Simulation summary

When GeSe<sub>2</sub> (space group I-42d, No. 122) ((001)-plane biaxial strain: +0.8%) is calculated with LAK, the volume is 29.5 Å³/atom.
When TiCo<sub>5</sub> (space group F-43m, No. 216) is calculated with DFT-PBEsol (remark: doubtful), the bulk modulus is 210 GPa.
When Rb<sub>2</sub>KAg<sub>3</sub>Sb<sub>2</sub> (space group R-3m, No. 166) ((10-10)-plane biaxial strain: +2%) is calculated with mBJ, the electron effective mass is 0.40 m_e.
We ran r2SCAN+D3(BJ) on Hf<sub>3</sub>Te<sub>2</sub> (space group I4/mmm, No. 139) ((001)-plane biaxial strain: +2.4%) and found that its calculated band gap is 0.00 eV.